Calculated properties

NbTaN2 (#187) | PET-OMat-S (machine-learned potential) | volume 10.8 Å³/atom
SnInK (#216), neutral K-on-In antisite defect (K_In), supercell size: 24 atoms, reference: pure elements | PET-OMat-S (machine-learned potential) | defect formation energy 1.19 eV
α-SnO (P4/nmm), sheet, 2 layers | GGA-PBE | calculated smallest direct gap 2.223 eV; vs observed: bulk SnO (P4/nmm): smallest direct gap = 2.27 eV
InScN2 (#12), (010)-oriented surface, film 8.1 angstroms in thickness | GGA-PBEsol | work function 4.26 eV
SnGe5Si2 (#156), Sb substituting for Sn (Sb_Sn), on 1 of 4 sublattice sites | GFN1-xTB (tight binding) | density of states within about 0.4 eV of the Fermi level 0.137 states/eV per atom
NiHfSi2 (#31), (100)-oriented surface, film 5.7 angstroms in thickness | GGA-PBEsol | surface energy 1.66 J/m2
Ga2ZnS4 (#166), nanosheet, 2 ML | PBE+D3(BJ) | ionization energy 5.26 eV
NbW3S4Te4 (Pm) | r²SCAN+rVV10 (remark: doubtful) | density of states within about 0.4 eV of the Fermi level 0.277 states/eV per atom
CdZn5O6 (P3m1), Fe substituting for Zn (site 2 of 5), 1 in 20 | GGA-PBEsol | lattice constant a 3.267 Å | lattice constant c 16.16 Å | mean distance from the doped site to its 4 nearest neighbours 1.922 Å | change in volume per atom 0.347 %
Cs2KScH6 (Fm-3m) | GGA-PBE | volume 20.7 Å³/atom
SnSiO4 (#65), (010)-oriented surface, film 16.1 angstroms in thickness | GGA-PBE | calculated smallest direct gap 1.574 eV
TaCo2 (Fd-3m), Fe substituting for Co, 1 in 16 | SevenNet-l3i5 (machine-learned potential) | substitution energy 0.02 eV
Pd2SrAs2 (#139), Ag substituting for Pd (Ag_Pd), 10% Ag-doped | TPSS | density of states within about 0.4 eV of the Fermi level 0.397 states/eV per atom
Ge3SSeTe (#156), neutral Ge-on-S antisite defect (Ge_S), 24-atom supercell | GGA-PBEsol | mean outward shift of the defect site's first shell of neighbours -0.041 Å | largest shift of a host atom 0.084 Å
rock salt VC, Ti substituting for vanadium (Ti_V), 6.25% Ti-doped | r²SCAN | density of states within about 0.4 eV of the Fermi level 0.522 states/eV per atom
Hf3WAl2C2 (P3m1) | GGA-PBEsol | energy of formation -0.58 eV/atom
MgMn6Sn5Ge (P6mm) | PET-OMat-S (machine-learned potential) | energy of formation -0.02 eV/atom
Al5Ga3As4Sb4 (Pm) | AM05 | energy of formation -0.21 eV/atom
GeSi2O6 (#5), B substituting for Si (B_Si), 12.5% B-doped | HSE06@PBE | calculated widest gap near the Fermi level 5.331 eV | calculated gap between filled and empty levels 0.804 eV | net spin moment of the cell 1 μB | largest spin moment on one atom 0.151 μB
MnP-type NiGe, (001)-oriented surface, film 8.6 angstroms in thickness | DFT-LDA | work function 4.59 eV
ZrHfH4 (#12), (010)-oriented surface, film 5.3 angstroms in thickness | GGA-PBE | density of states within about 0.2 eV of the Fermi level 0.334 states/eV per atom
Al3GaMg2O8 (#166), neutral Al monovacancy (V_Al), 28-atom supercell | r²SCAN | net spin moment of the cell 3 μB | largest spin moment on one atom 0.489 μB
Cu2SO4 (Fddd), neutral S-on-Cu antisite, 28-atom cell | r²SCAN+rVV10 | calculated widest gap near the Fermi level 1.322 eV | calculated gap between filled and empty levels 0.159 eV
Sc3AlGa4S12 (R3) | mBJ | hole mass (harmonic mean over directions) 1.538 m_e
NiCoTi2Si8 (#65), neutral Ni self-interstitial (Ni_i), supercell size: 24 atoms, reference: pure elements | GGA-PBE | defect formation energy -0.34 eV
Sr2NBr (#166), O substituting for N (O_N), on 1 of 7 sublattice sites | r²SCAN+rVV10 (remark: doubtful: it includes the strain energy of another functional's geometry) | substitution energy -2.78 eV
GaAlO3 (R32) | GGA-PBEsol (remark: doubtful: it includes the strain energy of another functional's geometry) | energy of formation -2.48 eV/atom
Al4ZnCdO8 (#216), neutral Al monovacancy (V_Al), supercell size: 28 atoms, reference: pure elements | MACE-MPA-0 (machine-learned potential) | defect formation energy 10.94 eV
NiSi, film, in (001) orientation,, ≈8 Å thick, Ni → Pt substitution at the outermost Ni sites | GGA-PBE | work function 4.72 eV
AlKF4 (#119), (100)-oriented surface, film 14.6 angstroms in thickness | r²SCAN+rVV10 | surface energy 0.30 J/m2
wurtzite ZnS (P63mc), (11-20) surface, 7.7 Å film | revPBE | electron affinity 3.41 eV; vs observed: ZnS (zincblende, F-43m): electron affinity = 3.9 eV
BiK2SbF12 (#65) | SCAN (remark: doubtful: it includes the strain energy of another functional's geometry) | energy of mixing from KBiF6 and KSbF6 in the P42/mcm structure 0.408 meV/atom